Relaxed structures from a DFT study of As on Ge's site next to Sb on Ge's site in GeO2 (P42/mnm)

They can include metastable forms, forms that only their symmetry keeps from distorting, and reference structures, such as a clean host or a free molecule. Many lattices were held, and may come from another functional. Learned potentials proposed many of the starting structures, and made any amorphous part.

A supercell with the defect (1 As, 118 Ge, 240 O and 1 Sb atoms), relaxed in r2SCAN:
360
Lattice="-13.2349 -4.4116 8.6103 -4.4116 13.2349 8.6103 -4.4116 13.2349 -8.6103" pbc="T T T"
Ge -4.409 13.228 -8.607
O -5.265 14.086 -7.176
O -5.759 11.881 -5.742
Ge -4.409 13.228 -5.742
O -5.753 16.292 -5.747
O -7.961 16.784 -4.352
O -3.552 7.967 -4.299
O -5.261 9.691 -4.297
Ge -6.617 11.03 -4.304
O -7.969 12.368 -4.312
O -5.262 14.083 -4.313
Ge -6.608 15.431 -4.315
Ge -8.823 17.647 -2.955
O -3.057 5.767 -2.863
O -5.774 7.49 -2.855
Ge -8.836 8.84 -2.861
Ge -4.41 8.829 -2.865
O -11.887 10.168 -2.872
O -7.475 10.174 -2.868
O -10.176 11.884 -2.873
O -5.76 11.886 -2.87
Ge -8.821 13.229 -2.876
O -7.456 14.557 -2.89
O -10.185 16.284 -2.891
O -5.735 16.279 -2.89
O -7.461 19.009 -2.891
O -7.938 16.762 -1.583
O -9.709 18.531 -1.582
Ge -11.063 15.407 -1.455
Ge -6.602 15.424 -1.453
O -5.274 5.274 -1.407
Ge -6.63 6.63 -1.424
Ge -2.205 6.618 -1.427
O -7.974 7.976 -1.431
O -3.556 7.966 -1.432
O -14.093 9.68 -1.435
O -9.685 9.688 -1.429
O -5.267 9.684 -1.432
Ge -11.036 11.034 -1.436
Ge -6.618 11.031 -1.434
O -12.394 12.361 -1.443
O -7.965 12.373 -1.436
O -9.683 14.078 -1.448
O -5.26 14.082 -1.436
O -7.963 21.215 -1.448
As -8.823 17.646 -0.136
O -5.761 3.061 0.004
O -1.343 3.058 0.003
Ge -8.827 4.411 0.002
Ge -4.412 4.412 0.016
O -7.482 5.766 0.003
O -3.061 5.761 0.003
O -14.582 7.476 0
O -10.17 7.48 0
O -5.766 7.481 0.003
Ge -13.235 8.823 0
Ge -8.825 8.83 0.003
Ge -4.411 8.826 0.001
O -16.301 10.168 0
O -11.887 10.17 0
O -7.472 10.173 0.001
O -14.594 11.875 0
O -10.177 11.888 0
O -5.755 11.886 0
Ge -13.261 13.21 -0.003
Ge -8.822 13.238 -0.004
O -11.942 14.529 -0.015
O -7.47 14.585 -0.008
O -10.261 16.21 -0.019
O -5.761 16.293 -0.008
O -11.887 19 -0.008
O -7.386 19.083 -0.018
O -10.177 20.708 -0.007
Ge -8.824 22.054 -0.004
O -5.269 0.854 1.433
Ge -6.621 2.203 1.434
Ge -2.199 2.199 1.435
O -7.968 3.556 1.433
O -3.551 3.551 1.429
O -14.077 5.285 1.439
O -9.685 5.269 1.434
O -5.273 5.272 1.429
Ge -15.436 6.615 1.435
Ge -11.023 6.627 1.436
Ge -6.625 6.624 1.435
O -16.786 7.963 1.435
O -12.378 7.967 1.435
O -7.97 7.973 1.435
O -3.555 7.968 1.433
O -14.093 9.68 1.435
O -9.682 9.686 1.436
O -5.267 9.684 1.435
Ge -15.447 11.021 1.437
Ge -11.034 11.031 1.435
Ge -6.616 11.03 1.435
O -16.786 12.378 1.435
O -12.392 12.362 1.439
O -7.963 12.379 1.433
O -14.109 14.076 1.439
O -9.683 14.084 1.441
O -5.251 14.074 1.436
Ge -15.439 15.438 1.435
Ge -11.088 15.381 1.41
O -12.386 16.787 1.441
O -14.092 18.507 1.433
O -12.395 21.219 1.436
O -7.963 21.209 1.441
O -9.684 22.913 1.433
Ge -11.029 24.262 1.435
Ge -6.573 15.397 1.45
O -7.87 16.694 1.524
O -9.777 18.599 1.523
Ge -11.073 19.896 1.45
Ge -4.412 4.412 2.843
Ge -4.413 -0.003 2.868
O -7.478 1.346 2.867
O -3.058 1.342 2.863
O -10.17 3.059 2.87
O -5.763 3.059 2.858
Ge -13.217 4.429 2.871
Ge -8.827 4.411 2.868
O -16.295 5.761 2.872
O -11.881 5.772 2.872
O -7.483 5.767 2.863
O -3.06 5.763 2.858
O -14.584 7.477 2.872
O -10.171 7.481 2.87
O -5.767 7.483 2.863
Ge -13.235 8.823 2.871
Ge -8.826 8.831 2.869
Ge -4.41 8.826 2.868
O -16.3 10.167 2.87
O -11.886 10.169 2.872
O -7.474 10.176 2.869
O -14.59 11.876 2.872
O -10.175 11.886 2.872
O -5.758 11.888 2.871
Ge -17.643 13.236 2.868
Ge -13.253 13.217 2.871
Ge -8.82 13.227 2.875
O -7.446 14.544 2.905
O -16.298 14.587 2.87
O -11.91 14.56 2.874
O -10.222 16.246 2.874
O -14.582 16.295 2.871
O -5.721 16.27 2.905
Ge -13.243 17.649 2.875
Sb -8.823 17.647 2.881
O -11.925 19.023 2.904
O -7.424 19.046 2.873
O -14.583 20.713 2.871
O -10.2 20.747 2.904
Ge -13.253 22.078 2.874
Ge -8.826 22.066 2.875
O -11.887 23.405 2.871
Ge -6.625 -2.202 4.304
O -7.974 -0.862 4.301
O -9.687 0.851 4.302
O -5.268 0.852 4.298
Ge -15.407 2.24 4.324
Ge -11.029 2.206 4.305
Ge -6.619 2.205 4.296
O -12.374 3.56 4.308
O -7.971 3.556 4.298
O -14.086 5.273 4.309
O -9.691 5.267 4.3
O -5.274 5.274 4.259
Ge -15.437 6.617 4.306
Ge -11.026 6.624 4.306
Ge -6.627 6.627 4.296
O -16.785 7.962 4.305
O -12.379 7.967 4.306
O -7.973 7.976 4.298
O -3.555 7.971 4.298
O -14.092 9.68 4.306
O -9.683 9.686 4.305
O -5.266 9.688 4.299
Ge -15.445 11.023 4.306
Ge -11.033 11.029 4.306
Ge -6.617 11.028 4.306
O -16.78 12.38 4.299
O -12.384 12.373 4.309
O -7.974 12.366 4.314
O -18.498 14.092 4.299
O -14.096 14.085 4.308
O -9.683 14.091 4.312
O -5.246 14.068 4.316
Ge -15.441 15.44 4.305
Ge -11.063 15.407 4.324
Ge -6.573 15.397 4.327
O -16.783 16.794 4.302
O -12.377 16.788 4.311
O -14.104 18.497 4.313
Ge -15.441 19.856 4.305
Ge -11.073 19.896 4.327
O -16.79 21.202 4.304
O -12.4 21.224 4.316
O -14.102 22.926 4.308
O -7.941 16.766 4.402
O -9.705 18.527 4.402
O -10.177 -1.357 5.739
Ge -13.229 0.002 5.745
Ge -8.836 -0.01 5.737
O -7.49 1.333 5.724
O -11.891 1.354 5.74
O -10.174 3.062 5.738
Ge -13.222 4.422 5.743
Ge -8.829 4.415 5.735
O -16.293 5.759 5.742
O -11.884 5.767 5.741
O -7.501 5.779 5.721
O -14.581 7.474 5.741
O -10.172 7.479 5.74
O -5.779 7.5 5.721
Ge -17.643 8.818 5.736
Ge -13.235 8.823 5.741
Ge -8.826 8.829 5.736
Ge -4.414 8.828 5.735
O -16.299 10.169 5.74
O -11.888 10.171 5.741
O -7.474 10.171 5.74
O -14.588 11.88 5.741
O -10.178 11.888 5.743
O -5.758 11.884 5.743
Ge -17.641 13.232 5.735
Ge -13.248 13.224 5.744
Ge -8.825 13.229 5.745
O -16.294 14.584 5.738
O -18.981 16.314 5.724
O -14.578 16.292 5.74
O -10.177 16.291 5.748
Ge -13.241 17.645 5.745
Ge -17.634 17.656 5.737
O -16.295 19.005 5.739
O -18.994 20.712 5.739
O -14.584 20.716 5.741
Ge -17.647 22.058 5.74
O -14.574 3.074 5.755
O -11.897 14.573 5.755
O -7.462 14.568 5.755
O -5.745 16.284 5.755
Ge -8.823 17.647 5.814
O -11.902 19.009 5.755
Ge -11.034 -2.213 7.174
O -12.373 -0.856 7.178
O -9.699 0.842 7.167
O -14.092 0.856 7.178
Ge -11.027 2.205 7.175
O -12.373 3.558 7.177
O -7.981 3.552 7.162
O -14.086 5.271 7.178
O -9.687 5.271 7.174
Ge -15.435 6.615 7.175
Ge -11.027 6.62 7.177
Ge -6.633 6.634 7.158
O -16.783 7.961 7.171
O -12.378 7.967 7.176
O -7.975 7.976 7.174
O -14.093 9.68 7.176
O -9.685 9.687 7.171
O -5.27 9.683 7.175
Ge -15.443 11.027 7.177
Ge -11.035 11.031 7.175
Ge -6.617 11.026 7.176
O -16.785 12.376 7.174
O -12.384 12.375 7.178
O -7.968 12.373 7.179
O -18.49 14.096 7.163
O -14.097 14.087 7.177
O -9.679 14.091 7.178
O -5.261 14.082 7.18
Ge -15.442 15.441 7.175
Ge -11.03 15.44 7.184
Ge -6.605 15.428 7.186
Ge -19.818 15.475 7.156
O -16.77 16.804 7.167
O -12.377 16.792 7.178
O -7.961 16.784 7.203
O -18.487 18.52 7.167
O -14.098 18.503 7.178
Ge -19.845 19.847 7.175
Ge -15.437 19.861 7.173
O -16.79 21.202 7.176
Ge -13.231 0.001 8.612
O -11.887 1.351 8.61
O -14.582 3.065 8.611
O -10.169 3.059 8.611
Ge -13.23 4.413 8.611
Ge -8.819 4.413 8.607
O -16.295 5.76 8.61
O -11.886 5.765 8.611
O -14.582 7.474 8.61
O -10.173 7.48 8.611
Ge -17.634 8.81 8.604
Ge -13.235 8.823 8.61
Ge -8.836 8.836 8.605
O -16.298 10.167 8.611
O -11.887 10.172 8.61
O -7.478 10.172 8.611
O -14.585 11.883 8.611
O -10.176 11.886 8.61
O -5.761 11.884 8.611
Ge -17.651 13.234 8.607
Ge -13.24 13.234 8.611
Ge -8.824 13.231 8.612
O -16.299 14.586 8.61
O -11.889 14.582 8.611
O -7.47 14.578 8.614
O -14.581 16.295 8.61
O -18.94 16.354 8.595
Ge -17.62 17.671 8.607
O -20.705 18.993 8.611
O -16.289 19.007 8.61
O -14.089 0.858 10.043
Ge -15.437 2.209 10.044
O -12.375 3.556 10.044
O -14.088 5.268 10.044
Ge -15.434 6.612 10.045
Ge -11.029 6.619 10.045
O -16.781 7.959 10.044
O -12.378 7.967 10.045
O -14.093 9.679 10.045
O -9.687 9.688 10.044
Ge -15.442 11.028 10.045
Ge -11.036 11.034 10.045
O -16.791 12.375 10.043
O -12.382 12.378 10.044
O -7.968 12.374 10.045
O -14.095 14.09 10.045
Ge -15.442 15.443 10.045
Ge -19.793 15.501 10.02
O -16.772 16.804 10.049
O -18.496 14.096 10.051
O -14.581 3.067 11.477
Ge -13.23 4.412 11.479
O -16.294 5.76 11.478
O -11.884 5.763 11.479
O -14.581 7.474 11.479
Ge -17.628 8.804 11.485
Ge -13.235 8.823 11.48
O -16.299 10.169 11.482
O -11.888 10.171 11.479
O -14.587 11.884 11.479
O -10.177 11.886 11.478
Ge -17.639 13.233 11.485
Ge -13.24 13.234 11.479
O -16.298 14.585 11.481
O -18.972 16.322 11.485
Ge -15.439 2.207 12.906
O -14.084 5.273 12.911
Ge -15.433 6.613 12.915
O -16.778 7.957 12.919
O -14.092 9.68 12.914
Ge -15.441 11.026 12.915
O -16.778 12.385 12.923
O -18.503 14.096 12.922
O -16.295 5.763 14.348
Ge -17.634 8.807 14.36
O -16.299 10.167 14.351
O -16.783 7.96 15.791

A supercell with the defect (1 As, 119 Ge and 240 O atoms, charge +1), relaxed in r2SCAN:
360
Lattice="-13.2349 -4.4116 8.6103 -4.4116 13.2349 8.6103 -4.4116 13.2349 -8.6103" pbc="T T T"
O -5.269 14.091 -7.175
O -5.76 11.885 -5.74
Ge -4.411 13.235 -5.742
O -5.762 16.298 -5.738
Ge -2.205 6.618 -4.299
O -3.556 7.963 -4.308
O -5.269 9.676 -4.307
Ge -6.617 11.029 -4.305
O -7.966 12.381 -4.304
O -5.27 14.092 -4.302
Ge -6.615 15.438 -4.306
O -7.966 16.789 -4.302
O -3.064 5.759 -2.871
O -5.76 7.473 -2.872
Ge -8.823 8.823 -2.869
Ge -4.411 8.824 -2.87
O -11.886 10.174 -2.87
O -7.474 10.173 -2.871
O -10.174 11.888 -2.868
O -5.761 11.887 -2.87
Ge -8.826 13.233 -2.87
O -7.481 14.598 -2.86
O -10.164 16.305 -2.866
O -5.774 16.304 -2.86
Ge -8.823 17.646 -2.886
O -7.482 18.987 -2.866
O -5.269 5.269 -1.435
Ge -6.618 6.618 -1.435
Ge -2.205 6.618 -1.433
O -7.966 7.967 -1.436
O -3.555 7.966 -1.436
O -14.092 9.68 -1.435
O -9.68 9.681 -1.435
O -5.269 9.679 -1.435
Ge -11.029 11.027 -1.435
Ge -6.616 11.027 -1.435
O -12.375 12.383 -1.433
O -7.967 12.382 -1.435
O -9.678 14.103 -1.432
O -5.262 14.084 -1.434
Ge -11.033 15.437 -1.448
Ge -6.589 15.412 -1.43
O -7.982 16.805 -1.392
O -9.666 18.489 -1.392
O -7.969 21.19 -1.432
Ge 0 0 0
O -5.76 3.063 0
O -1.349 3.063 0
Ge -8.823 4.412 0
Ge -4.412 4.412 0
O -7.474 5.761 0
O -3.063 5.76 0
O -14.584 7.473 0
O -10.172 7.474 0
O -5.761 7.474 0
Ge -13.235 8.823 0
Ge -8.824 8.823 0
Ge -4.411 8.823 0
O -16.298 10.172 0
O -11.886 10.173 0
O -7.475 10.174 0
O -14.585 11.886 0
O -10.174 11.888 0
O -5.761 11.888 0
Ge -13.239 13.231 0
Ge -8.827 13.229 0
O -11.865 14.604 0
O -7.472 14.584 0
O -10.138 16.332 0
O -5.761 16.295 0
As -8.824 17.648 0
O -11.886 18.998 0
O -7.509 18.961 0
O -10.175 20.71 0
Ge -8.82 22.064 0
O -5.268 0.858 1.436
Ge -6.618 2.205 1.433
Ge -2.205 2.205 1.435
O -7.966 3.555 1.436
O -3.555 3.554 1.435
O -14.094 5.263 1.433
O -9.68 5.268 1.435
O -5.269 5.269 1.435
Ge -15.441 6.62 1.435
Ge -11.028 6.619 1.435
Ge -6.618 6.618 1.435
Ge -2.205 6.618 1.433
O -16.79 7.966 1.435
O -12.378 7.966 1.435
O -7.966 7.967 1.435
O -3.555 7.966 1.436
O -14.092 9.68 1.435
O -9.68 9.681 1.435
O -5.269 9.679 1.435
Ge -15.442 11.028 1.435
Ge -11.029 11.027 1.435
Ge -6.616 11.027 1.435
O -16.79 12.379 1.435
O -12.375 12.383 1.433
O -7.967 12.382 1.435
O -14.087 14.094 1.433
O -9.678 14.103 1.432
O -5.262 14.084 1.434
Ge -15.443 15.441 1.435
Ge -11.033 15.437 1.448
Ge -6.589 15.412 1.43
O -12.366 16.792 1.432
O -7.982 16.805 1.391
O -14.088 18.502 1.435
O -9.666 18.489 1.392
Ge -11.058 19.882 1.43
O -12.385 21.209 1.434
O -7.969 21.19 1.431
O -9.679 22.91 1.435
Ge -11.03 24.266 1.435
Ge -4.412 -0.001 2.869
O -7.474 1.349 2.869
O -3.064 1.35 2.872
O -10.172 3.063 2.871
O -5.759 3.064 2.871
Ge -13.232 4.414 2.871
Ge -8.824 4.412 2.869
Ge -4.412 4.412 2.865
O -16.297 5.758 2.868
O -11.885 5.761 2.87
O -7.473 5.76 2.872
O -3.064 5.759 2.871
O -14.584 7.473 2.87
O -10.171 7.474 2.871
O -5.76 7.473 2.872
Ge -13.235 8.823 2.87
Ge -8.823 8.823 2.869
Ge -4.411 8.824 2.869
O -16.299 10.173 2.871
O -11.886 10.174 2.87
O -7.474 10.173 2.87
O -14.585 11.886 2.87
O -10.174 11.888 2.868
O -5.761 11.887 2.87
Ge -17.646 13.235 2.869
Ge -13.238 13.232 2.871
Ge -8.826 13.233 2.87
O -16.296 14.583 2.871
O -11.883 14.586 2.874
O -7.481 14.598 2.86
O -14.581 16.296 2.868
O -10.164 16.305 2.866
O -5.774 16.304 2.86
Ge -13.237 17.644 2.87
Ge -8.823 17.646 2.886
O -11.873 18.989 2.86
O -7.482 18.987 2.866
O -14.582 20.709 2.869
O -10.166 20.696 2.86
Ge -13.241 22.064 2.874
Ge -8.82 22.06 2.87
O -11.885 23.406 2.87
Ge -6.619 -2.205 4.305
O -7.967 -0.856 4.306
O -9.68 0.857 4.306
O -5.267 0.86 4.307
Ge -11.029 2.206 4.305
Ge -6.618 2.205 4.299
O -12.378 3.554 4.305
O -7.963 3.556 4.307
O -14.092 5.267 4.305
O -9.677 5.269 4.307
O -5.269 5.269 4.309
Ge -15.439 6.617 4.305
Ge -11.03 6.619 4.305
Ge -6.62 6.621 4.304
Ge -2.205 6.618 4.299
O -16.789 7.966 4.303
O -12.378 7.967 4.305
O -7.965 7.966 4.308
O -3.556 7.963 4.307
O -14.092 9.68 4.305
O -9.68 9.681 4.303
O -5.269 9.676 4.307
Ge -15.44 11.028 4.305
Ge -11.031 11.03 4.305
Ge -6.617 11.029 4.305
O -16.793 12.378 4.307
O -12.378 12.379 4.304
O -7.966 12.381 4.303
O -18.506 14.091 4.307
O -14.092 14.092 4.305
O -9.679 14.095 4.303
O -5.27 14.092 4.302
Ge -15.441 15.441 4.305
Ge -11.03 15.44 4.311
Ge -6.615 15.438 4.306
O -16.79 16.789 4.305
O -12.375 16.791 4.303
O -7.966 16.789 4.302
O -14.089 18.504 4.303
O -9.681 18.504 4.302
Ge -15.441 19.854 4.305
Ge -11.032 19.855 4.306
O -16.79 21.201 4.305
O -12.377 21.201 4.302
O -14.092 22.916 4.308
O -10.174 -1.349 5.741
Ge -13.234 0 5.741
Ge -8.827 -0.003 5.739
O -11.885 1.348 5.74
O -7.472 1.351 5.736
O -14.585 3.062 5.741
O -10.17 3.061 5.742
Ge -13.234 4.412 5.741
Ge -8.825 4.409 5.74
O -16.298 5.76 5.739
O -11.885 5.761 5.74
O -14.584 7.474 5.74
O -10.17 7.474 5.741
Ge -17.641 8.818 5.736
Ge -13.235 8.823 5.74
Ge -8.829 8.829 5.736
Ge -4.409 8.825 5.74
O -16.3 10.173 5.741
O -11.885 10.172 5.74
O -7.474 10.171 5.74
O -14.586 11.886 5.74
O -10.172 11.886 5.739
O -5.76 11.885 5.74
Ge -17.645 13.238 5.74
Ge -13.236 13.234 5.741
Ge -8.824 13.234 5.741
Ge -4.411 13.235 5.742
O -16.299 14.585 5.742
O -11.886 14.584 5.741
O -7.475 14.585 5.738
O -18.998 16.295 5.736
O -14.584 16.298 5.74
O -10.171 16.299 5.739
O -5.762 16.298 5.738
Ge -17.643 17.649 5.739
Ge -13.235 17.647 5.741
Ge -8.823 17.647 5.745
O -16.297 18.996 5.74
O -11.885 18.995 5.738
O -18.995 20.708 5.74
O -14.583 20.709 5.739
Ge -17.647 22.058 5.74
O -7.461 5.754 5.75
O -5.754 7.461 5.75
Ge -11.03 -2.207 7.175
O -12.378 -0.856 7.175
O -14.092 0.857 7.175
O -9.675 0.859 7.177
Ge -11.031 2.206 7.175
O -12.377 3.555 7.175
O -7.955 3.557 7.178
O -14.091 5.268 7.175
O -9.676 5.267 7.175
Ge -15.439 6.616 7.175
Ge -11.031 6.619 7.175
Ge -6.646 6.647 7.18
O -16.788 7.965 7.174
O -12.378 7.967 7.175
O -7.973 7.975 7.176
O -14.092 9.68 7.175
O -9.682 9.682 7.174
O -5.268 9.675 7.175
Ge -15.439 11.028 7.175
Ge -11.031 11.031 7.175
Ge -6.618 11.031 7.175
O -16.794 12.38 7.175
O -12.379 12.378 7.175
O -7.966 12.378 7.175
O -18.515 14.089 7.178
O -14.093 14.091 7.175
O -9.68 14.093 7.175
O -5.269 14.091 7.175
Ge -19.849 15.444 7.162
Ge -15.438 15.441 7.175
Ge -11.03 15.44 7.177
Ge -6.617 15.44 7.176
O -16.795 16.787 7.177
O -12.378 16.79 7.175
O -7.966 16.789 7.175
O -18.506 18.498 7.177
O -14.092 18.503 7.175
Ge -19.852 19.855 7.175
Ge -15.44 19.854 7.175
O -16.79 21.201 7.175
Ge -13.235 0 8.61
O -11.885 1.349 8.61
O -14.584 3.063 8.61
O -10.169 3.061 8.61
Ge -13.235 4.412 8.61
Ge -8.829 4.408 8.61
O -16.298 5.761 8.61
O -11.884 5.76 8.61
O -14.584 7.474 8.61
O -10.17 7.474 8.61
Ge -17.636 8.813 8.61
Ge -13.235 8.823 8.61
Ge -8.834 8.834 8.61
O -16.301 10.173 8.61
O -11.885 10.172 8.61
O -7.473 10.17 8.61
O -14.587 11.887 8.61
O -10.172 11.886 8.61
O -5.76 11.884 8.61
Ge -17.641 13.238 8.61
Ge -13.235 13.235 8.61
Ge -8.824 13.235 8.61
O -16.3 14.585 8.61
O -11.886 14.584 8.61
O -7.475 14.584 8.61
O -19.017 16.277 8.61
O -14.584 16.298 8.61
Ge -17.643 17.65 8.61
O -20.708 18.993 8.61
O -16.297 18.996 8.61
O -14.092 0.857 10.046
O -12.377 3.555 10.045
O -14.091 5.268 10.045
Ge -15.439 6.616 10.045
Ge -11.031 6.619 10.045
O -16.788 7.965 10.047
O -12.378 7.967 10.045
O -14.092 9.68 10.045
O -9.682 9.682 10.047
Ge -15.439 11.028 10.045
Ge -11.031 11.031 10.045
O -16.794 12.379 10.045
O -12.379 12.378 10.045
O -7.966 12.378 10.045
O -18.515 14.09 10.042
O -14.093 14.091 10.045
Ge -15.438 15.441 10.045
O -16.795 16.787 10.043
Ge -19.849 15.444 10.059
O -14.584 3.062 11.479
Ge -13.234 4.412 11.48
O -16.298 5.761 11.481
O -11.885 5.761 11.48
O -14.584 7.474 11.481
Ge -17.641 8.818 11.484
Ge -13.235 8.823 11.48
O -16.3 10.173 11.48
O -11.885 10.172 11.48
O -14.586 11.886 11.48
O -10.172 11.886 11.481
Ge -17.645 13.237 11.481
Ge -13.236 13.234 11.48
O -16.299 14.585 11.479
O -18.998 16.295 11.485
O -14.092 5.267 12.916
Ge -15.439 6.617 12.915
O -16.789 7.966 12.918
O -14.092 9.68 12.916
Ge -15.44 11.028 12.915
O -16.793 12.378 12.914
O -18.506 14.091 12.913
O -16.299 10.173 14.35
O -16.296 5.758 14.352
O -16.79 7.966 15.786
